formula, system, theory, remark, isotropic ¹³⁹La hyperfine coupling a [MHz], axial ¹³⁹La hyperfine coupling b (A∥ = a + 2b) [MHz]
A-La2O3, "cobalt at the lanthanum position (CoLa), charge +1, spin 5/2, about C3v symmetry, nucleus: La with 7 O at 2.36 to 2.67 Å, 3.99 Å from the atom with the most spin, mean of 6 alike", PBEsol on HSE06 geometries, hardly checked against measurements for such a metal; the isotropic part lacks core polarization, 4.34, 1.07